Calculated properties

BaSi2 (P4332), Bi substituting for Si, 1 in 32 | MS-PBEl (remark: doubtful: the moment doesn't fit the electron count, so bands are partly filled on this k-mesh) | total spin magnetic moment of the cell 0.750 μB | largest on-site spin moment 0.035 μB
CsGdS2 (R-3m), neutral Gd vacancy (V_Gd), 28-atom cell | r²SCAN | total spin magnetic moment of the cell 44.97 μB | largest on-site spin moment 6.992 μB
tristrontium diarsenide (C2/m), substitutional Ge impurity at the As site (Ge_As), 1 in 14 | GGA-PBEsol (remark: doubtful: the moment doesn't fit the electron count, so bands are partly filled on this k-mesh) | total spin magnetic moment of the cell 1.25 μB | largest on-site spin moment 0.456 μB
FeGe5N6O3 (P1), middle pair | r²SCAN | total spin magnetic moment of the cell 8 μB | largest on-site spin moment 3.140 μB | pair binding energy (negative = bound) -0.029 eV